Compound & Case & Functional & Remark & Result \\
\hline
Ru (0001), bare & reaction [C2H5O]* + HfCp(NMe2)3 → NMe2* + [C2H5O]Hf(C5H5)(NMe2)2 (HfCp(NMe2)3 = (cyclopentadienyl)tris(dimethylamido)hafnium) at a full inhibitor layer of ethanol (bound by EtOH → C2H5O* + ½ H2; 5.7 per nm²), 1.57 nm² periodic slab model & optB88-vdW//r2SCAN+rVV10 & not checked against measurements & reaction energy from the separated reactants to the adsorbed products -0.39 eV; ΔE_rxn (separated reactants → separated products) 0.08 eV \\
cleavage of adsorbed SiH into coadsorbed H and Si on an Mo(110) surface with a preexisting Si coverage of 14.3 nm⁻² & periodic surface cell of 1.12 square nanometres & r2SCAN+rVV10//rev-vdW-DF2 & not checked against measurements; the surface itself rearranges; the layer rearranges into a higher form than its reference, and a lower one may exist & energy change of the surface reaction, each species adsorbed on its own -0.30 eV \\